Simulation summary

HSE06 on r2SCAN geometries gives a Ga atom (bonded to 5 O; 3.29 Å from the defect) at an O vacancy (charge 0; the missing O was bonded to 3 Ga; nearest metals Ga at 1.4 Å, Ga at 1.8 Å, Ga at 2.2 Å, Ga at 2.8 Å and Ga at 3.0 Å) in Ga2O3 in the amorphous phase (remark: such values missed their lab check; a learned potential made the glass; the sign means little, as η is near 1) a ⁷¹Ga quadrupole coupling C_Q (eQV_zz/h) of -10.8 MHz.

r2SCAN meta-GGA predicts that a Ga atom (bonded to 5 O; 3.79 Å from the defect) at an O vacancy (charge 0; the missing O was bonded to 3 In and 1 Ga; nearest metals Ga at 1.6 Å, In at 1.8 Å, In at 2.6 Å, In at 2.7 Å and Ga at 3.2 Å) in a-In–Ga–Zn–O with cation ratio In:Ga:Zn = 1:4:1 (remark: such values missed their lab check; a learned potential made the glass) has a ⁷¹Ga quadrupole coupling C_Q (eQV_zz/h) of -12.3 MHz and a η (EFG) of 0.75.

r2SCAN meta-GGA gives a Ga atom (bonded to 4 O; 3.65 Å from the defect) at interstitial H (charge -1; as H on metal; nearest metals Zn at 1.8 Å, In at 1.8 Å, Zn at 3.2 Å, Ga at 3.4 Å and Ga at 3.7 Å) in a-In–Ga–Zn–O with cation ratio In:Ga:Zn = 4:1:1 (remark: such values missed their lab check; a learned potential made the glass; usually not the lowest form at this charge; includes a lasting rearrangement of the glass) a ⁷¹Ga quadrupole coupling C_Q (eQV_zz/h) of 16.1 MHz and a η (EFG) of 0.87.

LAK on r2SCAN geometries predicts that a Ga atom (with a share of the trapped electrons; neighbours O at 1.92, 1.93 and 1.96 Å; nearest metal Ga at 2.39 Å; 3.39 Å from the defect) at interstitial H (charge -1; as a hydroxyl; nearest metals Ga at 2.5 Å, Ga at 2.5 Å, Ga at 2.5 Å, Zn at 2.6 Å and Ga at 3.2 Å) in amorphous oxide of Ga and Zn in the atomic ratio 5:1 (remark: such values missed their lab check; a learned potential made the glass; metals trap two of the electrons) has a ⁷¹Ga quadrupole coupling C_Q (eQV_zz/h) of -32.3 MHz and a η (EFG) of 0.16.